DFT results

Within optB88-vdW on rev-vdW-DF2 geometries, an ordered monolayer of the phosphonic acid C12H24F3O3P (R-PO(OH)2 → RPO3H* + ½ H2, R = 12,12,12-trifluorododecyl) on pristine Cu(111) (4.55 molecules per nm², 1 per cell) (remark: this kind of calculation missed its lab check; such changes were mostly too negative; noisy by about 0.05 eV) is found to have an overlayer-induced change in work function ΔW of -0.07 eV.

Within BEEF-vdW on rev-vdW-DF2 geometries, an ordered monolayer of the carboxylic acid C3H6O2 (R-COOH → RCOO* + ½ H2, R = ethyl) on pristine Mo(110) (4.09 molecules per nm², 2 per cell) (remark: this kind of calculation missed its lab check; such changes were mostly too negative; a carboxylate has bent over, and binds through its carbon too) is found to have an overlayer-induced change in work function ΔW of -0.70 eV.

An ordered monolayer of the thiol C11H24OS (R-SH → RS* + H*, R = 11-hydroxyundecyl, H* on a surface anion) on bare Cu2O(111) (4.84 molecules per nm², 3 per cell) was studied in BEEF-vdW on rev-vdW-DF2 geometries (remark: this kind of calculation missed its lab check; such changes were mostly too negative; a non-stoichiometric surface may be more stable; the molecules pull a cation off the surface, and may etch it), where its work function shift ΔΦ on coating (vacuum-level step, excluding band bending) equals -0.47 eV.

Within r2SCAN+rVV10 on rev-vdW-DF2 geometries, an ordered monolayer of the thiol C12H23F3S (R-SH → RS* + H*, R = 12,12,12-trifluorododecyl, H* on a surface anion) on bare α-Al2O3(0001) (3.41 molecules per nm², 2 per cell) (remark: this kind of calculation missed its lab check; such changes were mostly too negative) is found to have a work function shift ΔΦ on coating (vacuum-level step, excluding band bending) of 2.45 eV.

Within rev-vdW-DF2, an ordered monolayer of the phosphonic acid C8H19O3P (R-PO(OH)2 → RPO3* + H2, R = octyl) on pristine Co(0001) (4.76 molecules per nm², 1 per cell) (remark: this kind of calculation missed its lab check; such changes were mostly too negative) is found to have an overlayer-induced change in work function ΔW of -1.85 eV.

An ordered monolayer of the thiol C6H6S (R-SH → RS* + ½ H2, R = phenyl) on pristine Ag(111) (3.97 molecules per nm², 2 per cell) was studied in rev-vdW-DF2 (remark: this kind of calculation missed its lab check; without the metal adatoms that real thiolates bind; such changes were mostly too negative), where its overlayer-induced change in work function ΔW equals -0.56 eV.

An ordered monolayer of the phosphonic acid C2H7O3P (R-PO(OH)2 → RPO3H* + ½ H2, R = ethyl) on pristine Ru(0001) (3.97 molecules per nm², 1 per cell) was studied in optB88-vdW on rev-vdW-DF2 geometries (remark: this kind of calculation missed its lab check; such changes were mostly too negative; noisy by about 0.05 eV), where its overlayer-induced change in work function ΔW equals -2.52 eV.

An ordered monolayer of the sulfonic acid C8H18O3S (R-SO3H → RSO3* + ½ H2, R = octyl) on pristine W(110) (4.72 molecules per nm², 1 per cell) was studied in BEEF-vdW on rev-vdW-DF2 geometries (remark: this kind of calculation missed its lab check; such changes were mostly too negative), where its overlayer-induced change in work function ΔW equals -3.35 eV.

Within optB88-vdW on rev-vdW-DF2 geometries, an ordered monolayer of the phosphonic acid C8H19O3P (R-PO(OH)2 → RPO3H* + ½ H2, R = octyl) on pristine Ta(110) (3.72 molecules per nm², 2 per cell) (remark: this kind of calculation missed its lab check; such changes were mostly too negative; noisy by about 0.05 eV) is found to have an overlayer-induced change in work function ΔW of -2.48 eV.

Within r2SCAN+rVV10 on rev-vdW-DF2 geometries, an ordered monolayer of the thiol C4H10S (R-SH → RS* + H*, R = butyl, H* on a surface anion) on bare rutile TiO2(110) (5.23 molecules per nm², 2 per cell) (remark: this kind of calculation missed its lab check; sensitive to the slab's thickness; such changes were mostly too negative; not every molecule is bonded to the surface; protons moved, so the layer isn't quite the equation's product) is found to have a work function shift ΔΦ on coating (vacuum-level step, excluding band bending) of -0.91 eV.

An ordered monolayer of the thiol C8H18S (R-SH → RS* + H*, R = octyl, H* on a surface anion) on clean monoclinic ZrO₂(1̄11) (2.25 molecules per nm², 1 per cell) was studied in BEEF-vdW on rev-vdW-DF2 geometries (remark: this kind of calculation missed its lab check; such changes were mostly too negative), where its work function shift ΔΦ on coating (vacuum-level step, excluding band bending) equals -0.69 eV.

An ordered monolayer of the alcohol C18H38O (R-OH → RO* + H*, R = octadecyl, H* on a surface anion) on clean monoclinic HfO₂(1̄11) (2.29 molecules per nm², 1 per cell) was studied in rev-vdW-DF2 (remark: this kind of calculation missed its lab check; such changes were mostly too negative), where its work function shift ΔΦ on coating (vacuum-level step, excluding band bending) equals -0.62 eV.

Within rev-vdW-DF2, an ordered monolayer of the phosphonic acid C4H11O3P (R-PO(OH)2 → RPO3H* + ½ H2, R = butyl) on clean (100) facet of TiN (3.2 molecules per nm², 2 per cell) (remark: this kind of calculation missed its lab check; such changes were mostly too negative) is found to have an overlayer-induced change in work function ΔW of 0.36 eV.

An ordered monolayer of the phosphonic acid C18H39O3P (R-PO(OH)2 → RPO3H* + H*, R = octadecyl, H* on a surface anion) on bare wurtzite ZnO(10-10) (2.98 molecules per nm², 1 per cell) was studied in optB88-vdW on rev-vdW-DF2 geometries (remark: this kind of calculation missed its lab check; such changes were mostly too negative), where its work function shift ΔΦ on coating (vacuum-level step, excluding band bending) equals -0.56 eV.